TiHfSe$_2$Te$_2$ [P3m1, trigonal], neutral $\mathrm{V_{Se}}$ center (next to 3 Hf), supercell of 24 atoms by r2SCAN+D3(BJ) => DOS within ~0.4 eV of E$_F$ 0.395 states/eV per atom